Within DFT-r2SCAN, tetragonal ordered Sc0.2Ga0.8N (I-4m2) is found to have a me* of 0.22 m₀.
LiCa2AgI6 (R3) was studied in r2SCAN+D4, where its me* equals 0.51 m₀.
Within mBJ, trigonal InGaAlN3 (P3m1) is found to have a me* of 0.22 m₀.
Within DFT-r2SCAN, tetragonal Cs2SrCaI2Br4 (I4/mmm) is found to have a me* of 0.35 m₀.
Within DFT-PBEsol, monoclinic Mg2PbSnS4 (P2/m) (remark: doubtful) is found to have a me* of 0.30 m₀.
Within DFT-PBEsol, trigonal InAl4BP6 (P3m1) is found to have a me* of 0.15 m₀.
Within HLE17, Sn4S3O3 (Cm) is found to have a me* of 0.55 m₀.
Within HSE06+D3(BJ), rhombohedral CIn4Cl6O (R3m) is found to have a me* of 1.07 m₀.
tetragonal MgAl2Te4 (I-4) was studied in DFT-HSE06 (remark: doubtful), where its me* equals 0.27 m₀.
Within DFT-PBEsol, rhombohedral YInS2 (R-3m) is found to have a me* of 0.89 m₀.
tetragonal Cu2GaScS4 (I-42m) was studied in DFT-PBEsol, where its me* equals 0.84 m₀.
Within DFT-r2SCAN, LiAgGa2Te4 (I-4) is found to have a me* of 0.16 m₀.